DFT results

gas-phase reaction Bi(OEt)3 → Bi(OEt)2 + OEt | a collision-limit estimate on r2SCAN-D4//PBE0-D3(BJ) (remark: not checked against measurements) | log10(k∞,max/s⁻¹) at 200 °C -8.3 | log10(k∞,max/s⁻¹) at 300 °C -3.4 | log10(k∞,max/s⁻¹) at 400 °C 0.0
gas-phase reaction Se(OH) → Se + OH | a collision-limit estimate on r2SCAN-D4//PBE0-D3(BJ) (remark: not checked against measurements) | log10(k∞,max/s⁻¹) at 200 °C -14.8 | log10(k∞,max/s⁻¹) at 300 °C -9.5 | log10(k∞,max/s⁻¹) at 400 °C -5.8
gas-phase reaction SiMe3(hmds) → SiMe3 + hmds, hmds: bis(trimethylsilyl)amido | a collision-limit estimate on ωB97M-V//PBE0-D3(BJ) (remark: not checked against measurements) | log10(k∞,max/s⁻¹) at 200 °C -29.3 | log10(k∞,max/s⁻¹) at 300 °C -20.4 | log10(k∞,max/s⁻¹) at 400 °C -14.1
the gas-phase reaction [Mo(OMe)4]2 → 2 Mo(OMe)4 | a collision-limit estimate on ωB97M(2)//PBE0-D3(BJ) (remark: not checked against measurements; a ground state's spin is unsure) | log10(k∞,max/s⁻¹) at 200 °C 0.6 | log10(k∞,max/s⁻¹) at 300 °C 3.7 | log10(k∞,max/s⁻¹) at 400 °C 5.9
gas-phase reaction WO(OH)4 → WO(OH)3 + OH | a collision-limit estimate on ωB97M(2)//PBE0-D3(BJ) (remark: not checked against measurements) | log10(k∞,max/s⁻¹) at 200 °C -25.4 | log10(k∞,max/s⁻¹) at 300 °C -17.8 | log10(k∞,max/s⁻¹) at 400 °C -12.4
gas-phase reaction [Bi(OH)3]2 → 2 Bi(OH)3 | a collision-limit estimate on ωB97M(2)//PBE0-D3(BJ) (remark: not checked against measurements) | log10(k∞,max/s⁻¹) at 200 °C 9.4 | log10(k∞,max/s⁻¹) at 300 °C 11.2 | log10(k∞,max/s⁻¹) at 400 °C 12.4
gas-phase reaction WOF4(PMe3) → WOF4 + PMe3 | a collision-limit estimate on ωB97M-V//PBE0-D3(BJ) (remark: not checked against measurements) | log10(k∞,max/s⁻¹) at 200 °C 7.3 | log10(k∞,max/s⁻¹) at 300 °C 9.0 | log10(k∞,max/s⁻¹) at 400 °C 10.3
gas-phase reaction Hf(MeCp)Br3 → Hf(MeCp)Br2 + Br | a collision-limit estimate on ωB97M-V//PBE0-D3(BJ) (remark: not checked against measurements) | log10(k∞,max/s⁻¹) at 200 °C -27.9 | log10(k∞,max/s⁻¹) at 300 °C -20.0 | log10(k∞,max/s⁻¹) at 400 °C -14.5
gas-phase reaction TiCl(NMe2)3 → Ti(NMe2)3 + Cl | a collision-limit estimate on r2SCAN-D4//PBE0-D3(BJ) (remark: not checked against measurements) | log10(k∞,max/s⁻¹) at 200 °C -37.6 | log10(k∞,max/s⁻¹) at 300 °C -28.1 | log10(k∞,max/s⁻¹) at 400 °C -21.4
gas-phase reaction GeCl3(NHtBu) → GeCl3 + NHtBu | a collision-limit estimate on ωB97M(2)//PBE0-D3(BJ) (remark: not checked against measurements) | log10(k∞,max/s⁻¹) at 200 °C -17.7 | log10(k∞,max/s⁻¹) at 300 °C -11.1 | log10(k∞,max/s⁻¹) at 400 °C -6.4
gas-phase reaction SeMe(NMe2) → SeMe + NMe2 | a collision-limit estimate on ωB97M(2)//PBE0-D3(BJ) (remark: not checked against measurements) | log10(k∞,max/s⁻¹) at 200 °C -4.2 | log10(k∞,max/s⁻¹) at 300 °C -0.2 | log10(k∞,max/s⁻¹) at 400 °C 2.6
gas-phase reaction [Mg(acac)2]2 → 2 Mg(acac)2, acac: acetylacetonato | a collision-limit estimate on PBE0-D3(BJ) (remark: not checked against measurements) | log10(k∞,max/s⁻¹) at 200 °C 6.4 | log10(k∞,max/s⁻¹) at 300 °C 8.7 | log10(k∞,max/s⁻¹) at 400 °C 10.3